DFT results

According to DFT (PBEsol), ordered Mg0.75Cd0.25As2 (space group C222) has an electron effective mass of 0.13 m₀.
At the hybrid DFT (HSE06) level, Ca4N2HI (space group R-3m) shows an electron effective mass of 0.72 m₀.
At the hybrid DFT (HSE06) level, Ag2ZnGeS4 (space group I-42m) shows an electron effective mass of 0.20 m₀.
According to DFT (PBEsol), lutetium silver oxide (Lu3AgO6) (space group P-1) has an electron effective mass of 1.24 m₀.
According to HSE06+D3(BJ), tin zinc selenide (SnZnSe2) (space group R3m) has an electron effective mass of 0.33 m₀.
At the hybrid DFT (HSE06) level, ordered Zn0.5Hg0.5PbO3 (space group R3) shows an electron effective mass of 0.11 m₀.
At the rev-vdW-DF2 level, lanthanum rhodium fluoride (LaRhF6) (space group R-3) (remark: doubtful: it relaxed to a cell whose proportions differ from the given one's by over 8%) shows an electron effective mass of 2.02 m₀.
According to DFT (PBEsol), Al3Sb2As (space group Cm) has an electron effective mass of 0.10 m₀.